Computed values

TiWO5 [C2/m] by r2SCAN+U -> average volume per atom 13.0 A^3/atom